Calculated properties

| Crystal | Symmetry | System | Method | Result | lab value |
|---|---|---|---|---|---|
| 15R-zinc sulfide | - | temperature: 300 | r2SCAN+rVV10 | r2SCAN Boltzmann-transport lattice thermal conductivity κl along the best-conducting direction at 300 K 31.54 W/m-K; mean κ_lat at 300 K with no phonon–isotope scattering (r2SCAN phonon BTE) 34.61 W/m-K; four-phonon scattering fraction for heat-carrying modes at 300 K from the Boltzmann transport equation with r2SCAN 21.8 %; MFP below which phonons contribute 50% of κ_lat at 300 K (r²SCAN, BTE) 294.0 nm; phononic thermal conductivity κph parallel to the crystallographic a axis at 300 K from the BTE at the r2SCAN level 31.54 W/m-K; lattice thermal conductivity along the b axis at 300 K (BTE, r2SCAN) 31.54 W/m-K | ZnS (wurtzite, P63mc): thermal conductivity 27 W/(m K) (in the basal plane) |
| Bi1 O3 Zn1 | No. 146 | - | r2SCAN | r2SCAN Boltzmann-transport lattice thermal conductivity κl along the best-conducting direction at 300 K 2.04 W/m-K | - |
| Ge1 S5 Sc2 | No. 44 | temperature: 300 | r2SCAN | r2SCAN Boltzmann-transport lattice thermal conductivity κl along the best-conducting direction at 300 K 12.31 W/m-K; mean κ_lat at 300 K with no phonon–isotope scattering (r2SCAN phonon BTE) 7.26 W/m-K; four-phonon scattering fraction for heat-carrying modes at 300 K from the Boltzmann transport equation with r2SCAN 10.1 %; MFP below which phonons contribute 50% of κ_lat at 300 K (r²SCAN, BTE) 33.7 nm; phononic thermal conductivity κph parallel to the crystallographic a axis at 300 K from the BTE at the r2SCAN level 12.31 W/m-K; lattice thermal conductivity along the b axis at 300 K (BTE, r2SCAN) 4.20 W/m-K | - |
| Al2 Mg1 P4 Si1 | No. 31 | - | r2SCAN+rVV10 | r2SCAN Boltzmann-transport lattice thermal conductivity κl along the best-conducting direction at 300 K 34.81 W/m-K | - |